Relaxed structures from a DFT study of Mo substituting for Co at the coincidence interface of Si-terminated CoSi2(111) with β-Si3N4(0001)

They can include metastable forms and reference structures, such as a clean host or a free molecule. Learned potentials proposed many of the starting structures, and made any amorphous part.

A periodic cell (Co19MoN32Si64), relaxed in r2SCAN with the first 26 atoms held:
116
Lattice="7.5171 0 0 -3.7586 6.51 0 3.7586 -2.17 27.2728" pbc="T T T"
Si 3.755 2.171 0.519
Si 0.167 2.176 0.615
Si -1.964 5.275 0.615
Si 1.785 5.571 0.615
Si 9.728 -1.459 23.218
Si 5.142 -1.187 23.218
Si 7.67 2.648 23.218
N -0.004 4.341 23.22
N 2.367 0.247 23.263
N 6.115 1.931 23.263
N 2.783 4.335 23.263
N 8.937 -1.884 24.659
N 5.17 -0.29 24.659
N 8.434 2.176 24.659
Si 2.268 1.125 24.775
Si 5.404 1.406 24.775
N 3.755 2.171 24.774
Si 3.593 3.982 24.775
Si 9.295 -1.256 26.278
Si 5.535 -0.913 26.278
Si 7.711 2.172 26.278
Si 3.755 2.171 26.638
Co 7.246 -2.151 27.038
Co 9.51 0.845 27.038
Co 5.784 1.308 27.038
Co -0.004 4.341 27.212
Si 3.701 -0.035 2.099
Si 1.918 3.242 2.102
Si 5.648 3.155 2.091
Si 7.512 -0.057 2.189
Co 0.051 2.122 2.857
Co 3.755 2.117 2.853
Co -1.902 5.324 2.861
Co 1.843 5.406 2.861
Si 1.895 1.002 3.634
Si 5.649 1.054 3.612
Si -0.004 4.279 3.627
Si 3.728 4.279 3.633
Si 0.008 2.066 5.156
Si 3.753 2.07 5.151
Si -1.883 5.316 5.154
Si 1.873 5.317 5.158
Co 1.884 0.97 5.921
Co 5.629 0.978 5.89
Co -0.01 4.231 5.92
Co 3.761 4.23 5.92
Si 3.749 -0.116 6.686
Si 7.518 -0.111 6.675
Si 1.877 3.14 6.672
Si 5.635 3.14 6.681
Si 5.639 0.931 8.117
Si 1.884 0.948 8.194
Si -0.043 4.21 8.192
Si 3.797 4.202 8.186
Co 3.747 -0.149 9.021
Co 7.532 -0.132 8.98
Co 5.656 3.046 9.015
Co 1.874 3.146 8.976
Si 1.903 5.223 9.584
Si 0.103 2.048 9.688
Si 3.677 2.064 9.689
Si -1.914 5.25 9.751
Mo 5.682 0.844 10.76
Si 3.475 -0.116 11.301
Si 1.889 3.199 11.261
Si 5.622 3.175 11.316
Si 7.684 -0.175 11.416
Co 3.671 2.089 12
Co 0.162 2.053 12.168
Co 5.512 5.153 12.213
Si 0.039 4.248 12.469
Si 3.676 4.09 12.943
Si 1.982 0.967 12.964
Si 5.312 1.093 13.212
N 0.083 4.44 14.32
Si 0.155 2.572 14.419
N 2.831 4.55 14.45
Si -1.627 5.137 14.428
Si 5.21 -0.9 14.516
N 2.281 0.316 14.584
N 6.078 1.982 14.576
N 0.956 2.255 15.94
N 3.715 2.269 15.938
Si 3.561 3.973 15.922
N 5.167 4.598 15.928
Si 2.346 1.25 15.99
Si 5.28 1.584 16.034
N 5.12 -0.129 16.054
N 2.333 0.281 17.422
Si 0.18 2.708 17.414
N -0.007 4.407 17.393
N 2.772 4.429 17.402
Si 5.936 5.079 17.398
Si 5.127 -1.09 17.455
N 6.128 2.018 17.464
N 5.152 -0.168 18.907
Si 2.371 1.187 18.889
Si 5.323 1.543 18.911
N 0.985 2.204 18.865
N 3.746 2.211 18.878
Si 3.55 3.914 18.865
N 5.118 4.617 18.855
Si 9.692 -1.464 20.317
Si 5.128 -1.121 20.338
N 2.352 0.247 20.337
Si 7.711 2.671 20.33
N -0.008 4.371 20.315
N 2.76 4.377 20.335
N 6.14 1.974 20.362
N 5.156 -0.212 21.793
Si 2.375 1.169 21.806
Si 5.317 1.496 21.81
N 0.98 2.169 21.779
N 3.752 2.182 21.809
Si 3.566 3.883 21.795
N 5.126 4.6 21.774

A periodic cell (Co20N32Si64), relaxed in r2SCAN with the first 26 atoms held:
116
Lattice="7.5171 0 0 -3.7586 6.51 0 3.7586 -2.17 27.2728" pbc="T T T"
Si 3.755 2.171 0.519
Si 0.167 2.176 0.615
Si -1.964 5.275 0.615
Si 1.785 5.571 0.615
Si 9.728 -1.459 23.218
Si 5.142 -1.187 23.218
Si 7.67 2.648 23.218
N -0.004 4.341 23.22
N 2.367 0.247 23.263
N 6.115 1.931 23.263
N 2.783 4.335 23.263
N 8.937 -1.884 24.659
N 5.17 -0.29 24.659
N 8.434 2.176 24.659
Si 2.268 1.125 24.775
Si 5.404 1.406 24.775
N 3.755 2.171 24.774
Si 3.593 3.982 24.775
Si 9.295 -1.256 26.278
Si 5.535 -0.913 26.278
Si 7.711 2.172 26.278
Si 3.755 2.171 26.638
Co 7.246 -2.151 27.038
Co 9.51 0.845 27.038
Co 5.784 1.308 27.038
Co -0.004 4.341 27.212
Si 3.697 -0.022 2.107
Si 5.641 3.165 2.098
Si 1.913 3.255 2.107
Si 7.505 -0.041 2.198
Co 0.051 2.136 2.868
Co 3.745 2.128 2.868
Co -1.907 5.338 2.869
Co 1.838 5.417 2.872
Si 5.645 1.069 3.631
Si -0.01 4.293 3.647
Si 1.89 1.014 3.667
Si 3.723 4.292 3.655
Si 0.002 2.092 5.173
Si 3.74 2.094 5.173
Si -1.895 5.343 5.169
Si 1.861 5.344 5.175
Co 5.624 1.008 5.907
Co -0.026 4.262 5.949
Co 3.752 4.261 5.949
Co 1.873 0.99 5.974
Si 3.754 -0.086 6.722
Si 7.5 -0.083 6.714
Si 1.865 3.173 6.713
Si 5.624 3.161 6.703
Si 5.632 0.954 8.143
Si -0.039 4.229 8.225
Si 3.779 4.232 8.222
Si 1.868 0.974 8.252
Co 5.644 3.067 9.05
Co 1.862 3.187 9.011
Co 3.78 -0.122 9.075
Co 7.486 -0.104 9.055
Si 3.679 2.08 9.703
Si 1.89 5.263 9.692
Si 0.076 2.071 9.767
Si -1.925 5.285 9.799
Co 5.682 0.898 10.59
Si 3.583 -0.186 11.32
Si 1.951 3.119 11.292
Si 5.634 3.11 11.334
Si 7.549 -0.155 11.395
Co 3.802 1.951 11.967
Co 0.111 2.011 12.14
Co 5.428 5.149 12.173
Si 0.006 4.242 12.433
Si 1.983 0.901 12.897
Si 3.642 4.035 12.883
Si 5.54 1.13 13.149
N 0.095 4.454 14.264
Si 0.152 2.573 14.406
N 2.832 4.455 14.425
Si -1.633 5.135 14.389
Si 5.279 -0.921 14.451
N 2.292 0.318 14.543
N 6.075 2.027 14.61
N 0.963 2.25 15.922
N 3.721 2.244 15.944
Si 3.573 3.943 15.908
N 5.164 4.606 15.902
N 5.152 -0.152 15.996
Si 2.347 1.238 15.963
Si 5.283 1.567 16.03
Si 5.135 -1.102 17.418
N 2.335 0.275 17.402
Si 0.183 2.698 17.398
N -0.005 4.399 17.366
N 2.778 4.415 17.384
Si 5.936 5.073 17.376
N 6.132 2.002 17.459
N 5.122 4.612 18.841
N 5.152 -0.181 18.88
Si 2.374 1.181 18.873
Si 5.325 1.531 18.903
N 0.987 2.199 18.854
N 3.75 2.203 18.874
Si 3.553 3.907 18.853
Si 9.693 -1.468 20.307
Si 5.129 -1.126 20.323
N 2.352 0.244 20.328
Si 7.713 2.664 20.32
N -0.007 4.364 20.306
N 2.764 4.375 20.326
N 6.142 1.963 20.356
N 5.156 -0.217 21.785
Si 2.375 1.167 21.799
Si 5.319 1.492 21.806
N 0.979 2.167 21.776
N 3.753 2.18 21.807
Si 3.566 3.882 21.79
N 5.128 4.599 21.77

A periodic cell (Co19MoN32Si64), relaxed in r2SCAN with the first 26 atoms held:
116
Lattice="7.5171 0 0 -3.7586 6.51 0 3.7586 -2.17 27.2728" pbc="T T T"
Si 3.755 2.171 0.519
Si 0.167 2.176 0.615
Si -1.964 5.275 0.615
Si 1.785 5.571 0.615
Si 9.728 -1.459 23.218
Si 5.142 -1.187 23.218
Si 7.67 2.648 23.218
N -0.004 4.341 23.22
N 2.367 0.247 23.263
N 6.115 1.931 23.263
N 2.783 4.335 23.263
N 8.937 -1.884 24.659
N 5.17 -0.29 24.659
N 8.434 2.176 24.659
Si 2.268 1.125 24.775
Si 5.404 1.406 24.775
N 3.755 2.171 24.774
Si 3.593 3.982 24.775
Si 9.295 -1.256 26.278
Si 5.535 -0.913 26.278
Si 7.711 2.172 26.278
Si 3.755 2.171 26.638
Co 7.246 -2.151 27.038
Co 9.51 0.845 27.038
Co 5.784 1.308 27.038
Co -0.004 4.341 27.212
Si 3.7 0.015 2.1
Si 5.643 3.2 2.1
Si 1.916 3.287 2.102
Si 7.511 -0.003 2.194
Co 0.043 2.176 2.863
Co 3.755 2.168 2.865
Co -1.904 5.379 2.864
Co 1.845 5.461 2.865
Si 1.891 1.063 3.646
Si 5.646 1.108 3.646
Si -0.005 4.34 3.624
Si 3.729 4.337 3.647
Si -0.009 2.16 5.166
Si 3.751 2.164 5.17
Si -1.89 5.422 5.166
Si 1.875 5.42 5.167
Co 1.868 1.089 5.934
Co 5.625 1.071 5.933
Co -0.008 4.333 5.905
Co 3.761 4.335 5.935
Si 3.739 -0.009 6.685
Si 7.509 -0.004 6.712
Si 5.641 3.241 6.687
Si 1.874 3.263 6.686
Si 5.585 1.032 8.211
Si 1.854 1.14 8.212
Si -0.007 4.331 8.192
Si 3.814 4.318 8.213
Co 3.646 -0.04 8.995
Co 7.51 -0.005 9.027
Co 5.712 3.174 8.996
Co 1.898 3.356 8.993
Si 0.124 2.143 9.783
Si 3.752 2.164 9.766
Si -1.97 5.319 9.784
Si 1.829 5.541 9.783
Si 3.46 -0.049 11.209
Si 5.817 3.017 11.211
Si 1.983 3.522 11.207
Si 7.511 -0.005 11.345
Co 5.403 -0.648 12.189
Co 0.493 2.142 12.189
Mo 3.752 2.164 12.246
Co 5.364 5.001 12.187
Si -0.005 4.335 12.558
Si 6.025 1.322 12.949
Si 3.345 4.553 12.948
Si 1.887 0.618 12.95
Si 5.16 -1.054 14.442
Si 0.26 2.556 14.442
N -0.006 4.335 14.439
Si 5.835 4.992 14.442
N 2.281 0.18 14.589
N 6.203 1.888 14.587
N 2.768 4.429 14.587
N 3.751 2.165 15.879
N 5.091 -0.204 15.959
Si 2.383 1.147 15.978
Si 5.317 1.49 15.977
N 1.03 2.192 15.959
Si 3.554 3.859 15.978
N 5.135 4.509 15.96
Si 5.119 -1.145 17.404
N 2.351 0.209 17.425
N 6.148 1.932 17.424
Si 0.2 2.639 17.404
N -0.006 4.337 17.381
N 2.758 4.359 17.425
Si 5.937 5.006 17.404
N 5.149 -0.216 18.866
Si 2.38 1.138 18.881
Si 5.331 1.494 18.881
N 0.99 2.15 18.865
N 3.753 2.167 18.858
Si 3.547 3.871 18.882
N 5.119 4.569 18.866
Si 9.697 -1.494 20.321
Si 5.127 -1.147 20.321
N 2.361 0.217 20.341
N 6.14 1.939 20.34
Si 7.712 2.637 20.32
N -0.005 4.339 20.308
N 2.76 4.351 20.341
N 5.157 -0.226 21.779
Si 2.375 1.157 21.8
Si 5.321 1.482 21.801
N 0.977 2.153 21.779
N 3.754 2.17 21.804
Si 3.567 3.87 21.801
N 5.128 4.583 21.779

A slab (Co19MoN32Si64), relaxed in r2SCAN with the first 26 atoms held:
116
Lattice="7.5171 0 0 -3.7586 6.51 0 0 0 38.84" pbc="T T F"
Si 0.153 2.648 15.513
N -0.004 4.341 15.516
Si -1.548 5.051 15.513
Si 1.383 5.323 15.513
N 2.367 0.247 15.559
N 6.115 1.93 15.559
N 2.783 4.335 15.559
N 0.917 2.176 16.954
N -2.339 4.626 16.954
N 1.41 6.22 16.954
Si 2.268 1.125 17.071
Si 5.404 1.406 17.071
N 3.755 2.171 17.07
Si 3.593 3.981 17.071
Si 0.194 2.171 18.574
Si -1.982 5.254 18.574
Si 1.775 5.597 18.574
Si 3.755 2.171 18.934
Co 1.993 0.845 19.334
Co 5.784 1.308 19.334
Co 3.487 4.359 19.334
Co -0.004 4.341 19.508
Si 7.513 0.001 20.088
Si 3.926 0.006 20.184
Si 1.795 3.105 20.184
Si 5.544 3.401 20.184
N -0.004 4.341 6.493
N 2.315 0.265 6.722
N 6.125 1.877 6.722
N 2.823 4.37 6.722
Si -0.03 2.67 6.975
Si -1.438 5.198 6.975
Si 1.455 5.154 6.975
Si 2.368 1.163 8.142
Si 5.32 1.474 8.142
Si 3.575 3.875 8.142
N 3.754 2.171 8.183
N 1.012 2.252 8.241
N -2.321 4.505 8.242
N 1.296 6.265 8.242
N 2.314 0.241 9.67
N 6.146 1.888 9.67
Si 0.178 2.627 9.721
N -0.004 4.341 9.676
N 2.804 4.383 9.67
Si -1.579 5.04 9.722
Si 1.389 5.355 9.722
Si 2.382 1.146 11.142
Si 5.329 1.494 11.142
N 3.755 2.171 11.146
Si 3.554 3.872 11.142
N 0.991 2.162 11.162
N -2.388 4.568 11.163
N 1.385 6.292 11.163
N 2.359 0.224 12.617
N 6.138 1.935 12.617
Si 0.191 2.637 12.617
N -0.004 4.341 12.607
N 2.767 4.353 12.617
Si -1.577 5.023 12.617
Si 1.374 5.362 12.617
Si 2.376 1.156 14.086
Si 5.323 1.484 14.086
N 0.975 2.151 14.074
N 3.755 2.171 14.098
Si 3.565 3.872 14.086
N -2.389 4.587 14.074
N 1.402 6.283 14.074
Si 1.886 1.029 21.673
Si 5.675 1.132 21.671
Si 3.696 4.361 21.672
Si -0.006 4.345 21.769
Co 3.81 0.012 22.446
Co 7.51 0.003 22.444
Co 1.852 3.203 22.442
Co 5.596 3.305 22.445
Si -0.043 2.17 23.227
Si 3.753 2.173 23.219
Si 1.893 5.396 23.228
Si -1.87 5.46 23.229
Si 3.77 0.004 24.754
Si 7.509 0.006 24.753
Si 1.86 3.243 24.752
Si 5.621 3.28 24.754
Co -0.034 2.174 25.518
Co 3.75 2.176 25.517
Co 1.885 5.407 25.518
Co -1.876 5.455 25.52
Si 1.86 1.109 26.29
Si 5.621 1.071 26.291
Si -0.008 4.346 26.297
Si 3.772 4.346 26.291
Si -0.066 2.158 27.807
Si 3.751 2.178 27.816
Si 1.916 5.393 27.806
Si -1.875 5.493 27.807
Co 5.576 1.013 28.606
Co 1.832 1.178 28.606
Co -0.01 4.346 28.606
Co 3.846 4.338 28.607
Si -1.822 3.168 29.377
Si 1.916 3.363 29.372
Si -0.119 6.505 29.373
Si 7.51 0.005 29.453
Si 5.434 0.886 30.856
Si 1.79 1.368 30.856
Si -0.008 4.349 30.904
Si 4.031 4.284 30.857
Co -1.679 2.925 31.698
Co 2.06 3.611 31.693
Co -0.402 6.509 31.695
Mo 7.509 0.009 32.02
Si 3.751 2.178 32.306
Si 0.359 2.442 32.543
Si -1.84 4.987 32.54
Si 1.462 5.618 32.539

A slab (Co19MoN32Si64), relaxed in r2SCAN with the first 26 atoms held:
116
Lattice="7.5171 0 0 -3.7586 6.51 0 0 0 38.84" pbc="T T F"
Si 0.153 2.648 15.513
N -0.004 4.341 15.516
Si -1.548 5.051 15.513
Si 1.383 5.323 15.513
N 2.367 0.247 15.559
N 6.115 1.93 15.559
N 2.783 4.335 15.559
N 0.917 2.176 16.954
N -2.339 4.626 16.954
N 1.41 6.22 16.954
Si 2.268 1.125 17.071
Si 5.404 1.406 17.071
N 3.755 2.171 17.07
Si 3.593 3.981 17.071
Si 0.194 2.171 18.574
Si -1.982 5.254 18.574
Si 1.775 5.597 18.574
Si 3.755 2.171 18.934
Co 1.993 0.845 19.334
Co 5.784 1.308 19.334
Co 3.487 4.359 19.334
Co -0.004 4.341 19.508
Si 7.513 0.001 20.088
Si 3.926 0.006 20.184
Si 1.795 3.105 20.184
Si 5.544 3.401 20.184
N -0.004 4.341 6.496
N 2.316 0.265 6.724
N 6.125 1.878 6.724
N 2.823 4.37 6.724
Si -0.029 2.67 6.977
Si -1.438 5.198 6.977
Si 1.456 5.154 6.977
Si 2.369 1.163 8.144
Si 5.32 1.474 8.144
Si 3.575 3.875 8.144
N 3.755 2.171 8.186
N 1.012 2.252 8.243
N -2.321 4.505 8.243
N 1.297 6.265 8.243
N 2.315 0.241 9.672
N 6.146 1.888 9.672
Si 0.178 2.627 9.723
N -0.004 4.341 9.678
N 2.804 4.383 9.672
Si -1.579 5.04 9.723
Si 1.389 5.355 9.723
Si 2.382 1.146 11.143
Si 5.329 1.494 11.143
N 3.755 2.171 11.148
Si 3.554 3.872 11.143
N 0.991 2.162 11.164
N -2.389 4.569 11.164
N 1.386 6.292 11.164
N 2.36 0.224 12.618
N 6.138 1.936 12.618
Si 0.192 2.638 12.618
N -0.004 4.341 12.608
N 2.766 4.352 12.618
Si -1.577 5.023 12.618
Si 1.374 5.362 12.618
Si 2.376 1.156 14.087
Si 5.323 1.484 14.087
N 0.976 2.151 14.074
N 3.755 2.171 14.098
Si 3.565 3.872 14.087
N -2.389 4.587 14.074
N 1.403 6.284 14.074
Si 1.884 1.031 21.672
Si 5.674 1.133 21.672
Si 3.698 4.362 21.672
Si -0.01 4.346 21.768
Co 3.804 0.014 22.445
Co 7.512 0.005 22.444
Co 1.852 3.207 22.438
Co 5.595 3.305 22.451
Si -0.039 2.173 23.226
Si 3.75 2.175 23.22
Si 1.892 5.402 23.217
Si -1.871 5.459 23.238
Si 1.863 3.255 24.747
Si 0.001 0.011 24.754
Si 3.76 0.01 24.755
Si 5.621 3.279 24.763
Co -0.01 2.182 25.514
Co 3.734 2.18 25.521
Co 1.882 5.42 25.497
Co -1.876 5.452 25.539
Si 5.631 1.085 26.235
Si 1.858 1.103 26.341
Si 0.003 4.352 26.303
Si 3.756 4.356 26.291
Si -0.01 2.184 27.814
Si 3.699 2.192 27.82
Si 1.907 5.439 27.797
Si -1.869 5.461 27.835
Co 5.59 1.113 28.502
Co 0.037 4.361 28.612
Co 3.786 4.358 28.597
Co 1.827 1.109 28.702
Si -1.846 3.268 29.334
Si 3.722 0.011 29.366
Si 1.911 3.291 29.436
Si 7.453 0.009 29.451
Si 5.523 1.142 30.692
Si 0.048 4.345 30.892
Si 3.915 4.298 30.857
Si 1.849 1.113 31.02
Co 3.807 0.013 31.706
Co -1.759 3.155 31.665
Co 2.012 3.42 31.778
Mo 3.362 6.44 32.029
Si 3.797 2.189 32.328
Si -1.831 5.377 32.371
Si 0.212 2.336 32.514
Si 1.363 5.201 32.923

A slab (Co19MoN32Si64), relaxed in r2SCAN with the first 26 atoms held:
116
Lattice="7.5171 0 0 -3.7586 6.51 0 0 0 38.84" pbc="T T F"
Si 0.153 2.648 15.513
N -0.004 4.341 15.516
Si -1.548 5.051 15.513
Si 1.383 5.323 15.513
N 2.367 0.247 15.559
N 6.115 1.93 15.559
N 2.783 4.335 15.559
N 0.917 2.176 16.954
N -2.339 4.626 16.954
N 1.41 6.22 16.954
Si 2.268 1.125 17.071
Si 5.404 1.406 17.071
N 3.755 2.171 17.07
Si 3.593 3.981 17.071
Si 0.194 2.171 18.574
Si -1.982 5.254 18.574
Si 1.775 5.597 18.574
Si 3.755 2.171 18.934
Co 1.993 0.845 19.334
Co 5.784 1.308 19.334
Co 3.487 4.359 19.334
Co -0.004 4.341 19.508
Si 7.513 0.001 20.088
Si 3.926 0.006 20.184
Si 1.795 3.105 20.184
Si 5.544 3.401 20.184
N -0.004 4.341 6.497
N 2.316 0.265 6.725
N 6.125 1.878 6.725
N 2.823 4.37 6.725
Si -0.029 2.67 6.978
Si -1.438 5.198 6.978
Si 1.456 5.154 6.978
Si 2.369 1.163 8.145
Si 5.32 1.474 8.145
Si 3.575 3.875 8.145
N 3.755 2.171 8.187
N 1.012 2.252 8.244
N -2.321 4.505 8.244
N 1.297 6.265 8.244
N 2.315 0.241 9.673
N 6.146 1.888 9.673
Si 0.178 2.627 9.724
N -0.004 4.341 9.679
N 2.804 4.383 9.673
Si -1.579 5.04 9.724
Si 1.389 5.355 9.724
Si 2.382 1.146 11.144
Si 5.329 1.494 11.144
N 3.755 2.171 11.149
Si 3.554 3.872 11.144
N 0.991 2.161 11.165
N -2.389 4.569 11.165
N 1.386 6.292 11.165
N 2.36 0.224 12.619
N 6.138 1.936 12.619
Si 0.191 2.638 12.618
N -0.004 4.341 12.609
N 2.766 4.352 12.619
Si -1.576 5.023 12.618
Si 1.374 5.361 12.618
Si 2.376 1.156 14.087
Si 5.322 1.484 14.087
N 0.976 2.151 14.074
N 3.755 2.171 14.099
Si 3.566 3.872 14.087
N -2.39 4.587 14.074
N 1.403 6.284 14.074
Si 1.886 1.034 21.674
Si 5.674 1.134 21.671
Si 3.697 4.364 21.672
Si -0.005 4.353 21.768
Co 7.51 0.004 22.444
Co 1.855 3.211 22.442
Co 5.598 3.308 22.442
Co 3.809 0.019 22.452
Si -0.039 2.174 23.218
Si 3.755 2.18 23.222
Si 1.892 5.403 23.237
Si -1.87 5.461 23.227
Si -1.893 3.28 24.75
Si 3.765 0.016 24.763
Si 7.503 0.005 24.753
Si 1.864 3.26 24.754
Co -0.027 2.18 25.498
Co 3.756 2.2 25.524
Co -1.886 5.441 25.514
Co 1.877 5.42 25.536
Si 1.862 1.104 26.236
Si 5.63 1.09 26.291
Si -0.014 4.344 26.302
Si 3.761 4.365 26.341
Si -0.029 2.162 27.8
Si 3.779 2.232 27.823
Si -1.888 5.448 27.813
Si 1.879 5.42 27.833
Co 1.9 1.132 28.504
Co 5.612 1.073 28.598
Co -0.027 4.318 28.61
Co 3.781 4.395 28.701
Si -0.031 6.495 29.334
Si 5.627 3.229 29.435
Si 1.882 3.301 29.364
Si 0.015 0.072 29.45
Si 1.957 1.178 30.696
Si 5.497 1 30.858
Si -0.045 4.327 30.89
Si 3.774 4.382 31.02
Co 1.842 3.235 31.701
Co -0.169 6.485 31.666
Co 5.69 3.086 31.777
Mo 0.105 0.4 32.031
Si 3.73 2.155 32.325
Si 1.786 5.432 32.367
Si -1.865 5.189 32.506
Si 0.039 2.756 32.919
